Calculated properties

Formula  Symmetry  Case  Functional  Result
PdPt2Bi2  R-3m  -1% biaxial strain in the (0001) plane  LDA  electronic density of states near the Fermi level (within about 0.2 eV) 0.408 states/eV per atom; E(ε) − E(0) 2.276 meV/atom; mean in-plane stress σ_∥ (positive = tensile) -1.749 GPa
Y2CoPtB  P4/mmm  -  r2SCAN  electronic density of states near the Fermi level (within about 0.2 eV) 0.593 states/eV per atom
CaRhGa3  I4mm  -  rSCAN  electronic density of states near the Fermi level (within about 0.2 eV) 0.481 states/eV per atom
Ti2NiAg  P4/mmm  on the lattice of Sc2NiAg  PBEsol  electronic density of states near the Fermi level (within about 0.2 eV) 1.623 states/eV per atom; avg. Fermi velocity v_F 1.908 10⁵ m/s; electron spin polarization in an energy window around E_F 30.42 %; largest local magnetic moment (spin contribution) 0.499 μ_B; direction-averaged ω_p 3.916 eV; basal-plane Drude plasma energy ħω_p 4.127 eV
Hf3PtAl3Si2  P-62m  -  SCAN+rVV10  electronic density of states near the Fermi level (within about 0.2 eV) 0.701 states/eV per atom
MgNiP  P4/nmm  -  OFR2  electronic density of states near the Fermi level (within about 0.2 eV) 0.519 states/eV per atom
ordered Sn0.5Ge0.5  P3m1  under 3 GPa pressure  WC  electronic density of states near the Fermi level (within about 0.2 eV) 0.147 states/eV per atom
GaTi4Ge  P4/mmm  at the lattice parameters of V4GaGe  SCAN+rVV10  electronic density of states near the Fermi level (within about 0.2 eV) 0.617 states/eV per atom
ScLiGa2  R-3m  on the lattice of ScCuGa2  r2SCAN  electronic density of states near the Fermi level (within about 0.2 eV) 0.347 states/eV per atom; avg. Fermi velocity v_F 5.634 10⁵ m/s; direction-averaged ω_p 4.376 eV; basal-plane Drude plasma energy ħω_p 4.353 eV; c-axis unscreened plasma energy 4.422 eV; ρ × λ (directional average) 15.99 10⁻¹⁶ Ω m²
ZrSi2-type HfSi2  -  -  r2SCAN+SOC  electronic density of states near the Fermi level (within about 0.2 eV) 0.236 states/eV per atom
AlCoRu  Cmcm  -  rMGGAC  electronic density of states near the Fermi level (within about 0.2 eV) 0.608 states/eV per atom; electron spin polarization in an energy window around E_F -45.79 %; largest local magnetic moment (spin contribution) 2.174 μ_B
Ti2ZrLuP2  I4mm  (001) biaxial strain, ε = +0.75%  PBEsol  electronic density of states near the Fermi level (within about 0.2 eV) 0.746 states/eV per atom; E(ε) − E(0) 1.704 meV/atom; mean in-plane stress σ_∥ (positive = tensile) 2.120 GPa